First-principles data

Q: What does HSE06 give for the V_N–Si_N center in β-Si3N4 (on the N site with 3 Si neighbours at a mean 1.74 Å and the N site with 3 Si neighbours at a mean 1.74 Å, net spin 0 μB at charge -2 and 1 μB at charge -3) (remark: such barriers missed their lab check, and real ones can be far lower)?
A: The classical barrier to electron trapping by the defect in charge state -2, from configuration-coordinate curves is 0.05 eV and the nonradiative electron capture barrier in the Marcus approximation, charge state -2 before capture is 0.05 eV.

Task: estimate the PBE0-D3(BJ)//ωB97X-D3(BJ) result for the gas-phase dissociative electron attachment e⁻ + W(OMe)4 → W(OMe)3⁻ + OCH3 (remark: not checked against measurements).
Answer: 0 K thermochemical limit for the reaction 3.70 eV

Q: What does rev-vdW-DF2//r²SCAN+rVV10 give for the reaction Hf(NMe2)4 → HfC8H24N4(H)* (in which the surface's O-H bond parts, with what it took from the surface in brackets; Hf(NMe2)4 = tetrakis(dimethylamido)hafnium) at a full inhibitor layer of pivalic acid (bound by tBuCOOH + OH* → C5H9O2* + H2O; 3.3 per nm²) on amorphous HfO2 with 6.7 OH/nm² (1.19 nm² cell) (remark: not checked against measurements; an unconfirmed saddle; one patch of a glass that a learned potential made)?
A: The transition-state energy referenced to the reactants at infinite separation is 1.39 eV, the activation barrier relative to the adsorbed state is 1.94 eV and the shift of the transition-state energy by the inhibitor, inhibited less uninhibited surface, each at its best site is 3.27 eV.

Task: estimate the scalar-relativistic CCSD(T) result for an isolated Ru⁰–W⁰ atom pair (lowest electronic state found, classical scattering by the repulsive part of the potential, by centre-of-mass energy) (remark: not checked against measurements; less sure, as one determinant describes the pair poorly).
Answer: momentum-transfer cross section at 100 eV 4.66 Å²

Q: What does PW6B95-D3(BJ)//ωB97X-D3(BJ) give for the gas-phase oxidative addition Rh(C2H4)Cp + CH4 → RhH(C2H4)(CH3)Cp (remark: the same calculation in ωB97M-V missed its lab check on transition metals' reaction enthalpies)?
A: The H(products) − H(reactants) at 298 K is -16.9 kJ/mol.

Q: What does RPBE-D3//r²SCAN+rVV10 give for MeSO3H adsorbed on dried amorphous SiO2, with strained, exposed Si and 1.4 free OH per nm² (coverage 0.69 per nm², reacted: split into CH3SO3 (on Si) and H (on O), 1 O-H bond opened) (remark: the same calculation in r2SCAN+rVV10 missed its lab check; one small patch, and a learned potential made the glass; the surface is metastable, as it has a lower form; other products may be lower)?
A: The reactive adsorption energy E_ads vs. gas-phase adsorbate (more negative = stronger binding) is -2.72 eV.

Task: estimate the TASK on r²SCAN geometries result for Br-doped ZnO (P63mc, 2.78% of O sites substituted, 1.2×10²¹ cm⁻³) (periodic array of neutral dopants, at the undoped r2SCAN lattice, no spin-orbit coupling) (remark: not checked against measurements).
Answer: root-mean-square matrix element for electron scattering by dopants, multiplied by the cell volume, at wavevector transfer 0.60 Å⁻¹ and 1.05 eV from the band edge 72 eV Å³

Task: estimate the harmonic transition-state theory on r²SCAN+rVV10//rev-vdW-DF2 result for the reaction Ru(Cp)* + O* → Ru* + cyclo[CH(O)CHCHCHCH]* on Ru(0001) (remark: the same calculation in rev-vdW-DF2 missed its lab check on barriers; the saddle is only one stage's, and another may be higher; DFT didn't follow the whole path).
Answer: base-10 logarithm of the per-site forward rate constant in s⁻¹ at 200 °C and unit coverages -15.3, base-10 logarithm of the per-site forward rate constant in s⁻¹ at 300 °C and unit coverages -10.7, base-10 logarithm of the per-site forward rate constant in s⁻¹ at 400 °C and unit coverages -7.5 and log10 of the backward rate constant in site⁻¹ s⁻¹ at 300 °C and unit coverages 4.3

Task: estimate the LAK ΔSCF on r²SCAN geometries result for the O atom (of those within 4 Å) whose 1s level changes most at an O vacancy (charge +2) in low-density a-InGaZnO4 (ρ = 4.75 g/cm³) (remark: not checked against measurements; a learned potential made the glass; some sites aren't minima in HSE06; some sites include a lasting rearrangement of the glass).
Answer: 1σ spread of the O 1s core-level binding-energy shift over 31 sites 0.37 eV

Q: What does ωB97X-D3(BJ) give for gaseous RuOBr4 (name: tetrabromooxoruthenium)?
A: The ruthenium–oxygen distance is 1.595 angstrom, the center–ligand internuclear distance R(Ru–Br) is 2.381 angstrom, the narrowest Br–Ru–Br angle is 84 deg, the largest Br–Ru–Br bond angle is 142 deg and the Br–Ru–O angle is 109 deg.

Q: What does binary-encounter-Bethe (BEB) theory on Hartree-Fock orbitals with an ωB97M-V threshold give for gaseous NiHCl (name: chlorohydridonickel) (remark: not checked against measurements; Hartree-Fock's electronic state may differ from DFT's)?
A: The total electron impact ionisation cross-section at 12 eV is 0.0656 Å², the total electron impact ionisation cross-section at 15 eV is 1.06 Å², the total electron impact ionisation cross-section at 20 eV is 2.63 Å², the total electron impact ionisation cross-section at 30 eV is 4.67 Å², the total electron impact ionisation cross-section at 50 eV is 6.29 Å² and the total electron impact ionisation cross-section at 70 eV is 6.60 Å².

Task: estimate the PBEsol ΔSCF on r²SCAN+rVV10 geometries result for a surface Ge atom (bonded to 3 Si, and to C of the adsorbate; 0.5 Å below the adsorbate-free surface's top heavy atom) beside intact adsorbed hexafluoroacetylacetone (enol) on clean, dimerized Si0.5Ge0.5(100) with p(2x2) dimer buckling (coverage 0.82 per nm²) (remark: its lab check passed, but had no case like this; one random arrangement of the alloy; a 3p hole stands in for the 3d one).
Answer: EB(Ge 3d5/2) (adsorbate-free surface E_vac = 0, calibrated to one experimental line) 34.15 eV and Ge 3d5/2 BE shift from the substrate signal 0.23 eV